Simulation summary

MgIr2 in P63/mmc / PBEsol / E_f -0.23 eV atom⁻¹
ZnMgTeS in P3m1 / Boltzmann equation in r2SCAN / fractional contribution of intermode tunnelling to κ_ph at T = 300 K from the phonon Boltzmann equation in r2SCAN 0.37 % / anisotropy factor κ_lat(max)/κ_lat(min) at T = 300 K from the BTE with the r2SCAN meta-GGA 1.72 / lattice thermal conductivity along the least conductive direction at 300 K (BTE, r2SCAN) 10.24 W/m-K / mean fractional phonon linewidth at T = 300 K from r²SCAN Boltzmann transport calculations 0.96 % / κ_l,avg at T = 300 K (r²SCAN) 15.2 W/m-K
Y3Ni4Ga4 intermetallic in I-43m / r2SCAN, at 300 K with vibrations / V(300 K) from r2SCAN with phonon contributions 17.66 Å3/atom
LiRhS2 (lithium rhodium sulfide) in R-3m / r²SCAN / incompressibility 74 GPa
Zn2GeSiN4 in P2_1 / Boltzmann equation in r2SCAN / fractional contribution of intermode tunnelling to κ_ph at T = 300 K from the phonon Boltzmann equation in r2SCAN 0.32 % / anisotropy factor κ_lat(max)/κ_lat(min) at T = 300 K from the BTE with the r2SCAN meta-GGA 1.21 / κ_lat along the lowest-conductivity axis (T = 300 K, r²SCAN) 43.9 W/m-K / mean fractional phonon linewidth at T = 300 K from r²SCAN Boltzmann transport calculations 0.66 % / isotropic average of the lattice thermal conductivity tensor at 300 K (Boltzmann transport, r2SCAN meta-GGA) 47.68 W/m-K
Ag2GaAlS4 (silver gallium aluminum sulfide) in I-4 / r2SCAN+rVV10 / mass density 4.34 g/cm^3 / formation energy with respect to competing phases 1 meV/atom / cohesion energy 3.94 eV atom⁻¹
YZr4Ru5 intermetallic in P4/mmm / r²SCAN / lowest principal value of ρ_e-ph at 300 K from r2SCAN with any correction for spin-orbit interaction 5.66 μΩ-cm
CsBe4P3 (cesium beryllium phosphide) in P4/mmm, (0 0 1)-oriented surface / r2SCAN+rVV10 / valence band maximum below the vacuum level 1.00 eV